Simulation summary

Within r2SCAN with HSE06 band edges, F on As's site in CuAu-ordered GaAlAs2 in P-4m2 (an ordered alloy) (remark: such peaks were too low in GaN) is found to have a luminescence peak if a centre of charge +2 captures an electron radiatively of 0.72 eV.

Within r2SCAN with HSE06 band edges, substitutional platinum on the silicon site in 3C-SiC (remark: such peaks were too low in GaN) is found to have a luminescence peak if a centre of charge +2 captures an electron radiatively of 1.03 eV.

Substitutional magnesium on the gallium site in monoclinic Ga$_{2}$O$_{3}$ (4i Wyckoff site, 6 O neighbours, mean distance 2.00 Å) was studied in r2SCAN with HSE06 band edges + a polaron self-interaction correction (remark: such peaks were too low in GaN; this method missed its lab check on levels), where its luminescence peak if a centre of charge 0 captures an electron radiatively equals 1.83 eV.

Interstitial Mo in h-BN in P63/mmc was studied in r2SCAN+rVV10 with HSE06 band edges (remark: a lower state may be missing; such peaks were too low in GaN), where its luminescence peak if a centre of charge +1 captures an electron radiatively equals 2.52 eV.

Within r2SCAN+rVV10 with HSE06 band edges, substitutional bromine on the selenium site in cristobalite-like GeSe$_{2}$ in #122 (remark: such peaks were too low in GaN; this method missed its lab check on levels) is found to have a photoluminescence peak energy for radiative recombination of a valence-band hole with the defect in charge state -1 of 0.97 eV.

Within r2SCAN with HSE06 band edges, substitutional iridium on the indium site in zinc indium gallium oxide ZnInGaO$_{4}$ in #160 (remark: such peaks were too low in GaN) is found to have a photoluminescence peak energy for radiative recombination of a valence-band hole with the defect in charge state 0 of 1.26 eV.

Within r2SCAN with HSE06 band edges + a polaron self-interaction correction, the sodium interstitial in zirconium oxide ZrO$_{2}$ in #29 (remark: the carriers may be the host's own; a lower state may be missing; such peaks were too low in GaN) is found to have a photoluminescence peak energy for radiative recombination of a valence-band hole with the defect in charge state 0 of 3.87 eV.

Substitutional beryllium on the molybdenum site in molybdenite (MoS$_{2}$) in #194 was studied in r2SCAN+rVV10 with HSE06 band edges (remark: such peaks were too low in GaN), where its photoluminescence peak energy for radiative recombination of a valence-band hole with the defect in charge state -2 equals 0.95 eV.

Within r2SCAN with HSE06 band edges, substitutional iron on the aluminum site in rhombohedral AlF$_{3}$ (remark: such peaks were too low in GaN; this method missed its lab check on levels) is found to have a photoluminescence peak energy for radiative recombination of a valence-band hole with the defect in charge state -1 of 5.31 eV.

The platinum interstitial in low quartz (SiO$_{2}$) was studied in r2SCAN with HSE06 band edges (remark: a lower state may be missing; such peaks were too low in GaN), where its luminescence peak if a centre of charge +1 captures an electron radiatively equals 2.86 eV.

Within r2SCAN with HSE06 band edges, substitutional rhodium on the aluminum site in sapphire (Al$_{2}$O$_{3}$) (remark: such peaks were too low in GaN) is found to have a photoluminescence peak energy for radiative recombination of a valence-band hole with the defect in charge state -1 of 4.09 eV.

Substitutional palladium on the indium site in bixbyite In$_{2}$O$_{3}$ in #206 (substitutional site 8a, coordination number 6 with O ligands, mean bond length at the site 2.18 Å) was studied in r2SCAN with HSE06 band edges + a polaron self-interaction correction (remark: such peaks were too low in GaN), where its photoluminescence peak energy for radiative recombination of a valence-band hole with the defect in charge state 0 equals 1.12 eV.

Substitutional fluorine on the oxygen site in hafnium zirconium oxide HfZrO$_{4}$ in #4 (ordered alloy, substitution at a 2a site surrounded by 2 zirconium, 1 hafnium and 1 oxygen atoms, on average 2.21 Å away) was studied in r2SCAN with HSE06 band edges + a polaron self-interaction correction (remark: a charge may not be stable; such peaks were too low in GaN; this method missed its lab check on levels), where its photoluminescence peak energy for radiative recombination of a valence-band hole with the defect in charge state 0 equals 4.15 eV.

Within r2SCAN with HSE06 band edges, bismuth on a lattice site in C in #227 (remark: not converged with the cell's size; such peaks were too low in GaN; this method missed its lab check on levels) is found to have a photoluminescence peak energy for radiative recombination of a valence-band hole with the defect in charge state 0 of 4.18 eV.

Within r2SCAN+rVV10 with HSE06 band edges, substitutional ruthenium on the tungsten site in 2H-WSe$_{2}$ in #194 (remark: such peaks were too low in GaN) is found to have a luminescence peak if a centre of charge +1 captures an electron radiatively of 0.76 eV.

Within r2SCAN with HSE06 band edges + a polaron self-interaction correction, substitutional magnesium on the yttrium site in cubic Y$_{2}$O$_{3}$ (24d Wyckoff site with 6 oxygen neighbors, average site–O distance 2.28 Å) (remark: a charge may not be stable; such peaks were too low in GaN; this method missed its lab check on levels) is found to have a luminescence peak if a centre of charge 0 captures an electron radiatively of 3.21 eV.